Computed values

Calculations on blossite (Cu2V2O7) with r2SCAN yield a formation energy of -1.88 eV per atom.

Calculations on Sr3Cr2O8 (R-3m) with r2SCAN yield a formation energy of -2.71 eV per atom.

Calculations on a random substitutional alloy of LaAuGeSn (25% Sn) (P63mc, No. 186) with r2SCAN yield a formation energy of -0.96 eV per atom.

With r2SCAN+U, we obtain for a random substitutional alloy of Ta2V0.667Ni0.333O6 (P42/mnm, No. 136) a formation energy of -2.95 eV per atom.